Calculations on Bi3Se4Br (C2/m) (+1.6% uniaxial strain along [010]) with SevenNet-l3i5+D3(BJ) (machine-learned potential) yield an average volume per atom of 28.3 A^3/atom.

Calculations on TiMoN2 (P-3m1) with PET-OMat-S (machine-learned potential) yield an average volume per atom of 9.9 A^3/atom.